Calculated properties

With r2SCAN meta-GGA, we obtain for ScRhAs (P-62m) an unscreened Drude ħω_p of 2.94 eV, a minimum unscreened ħω_p over polarizations of 2.30 eV, a first (lowest) plasmon energy of 19.73 eV, a fraction of incident sunlight absorbed by an opaque specimen of 53 %, a T_vis of a 10 nm film of 28 % and a spectral extent of optical hyperbolicity of 0.00 eV.